First-principles data

YNiIn2(001) slab (Cmcm), film 3.6 angstroms in thickness
functional: mBEEF
DOS within ~0.2 eV of E_F: 1.099 states/eV per atom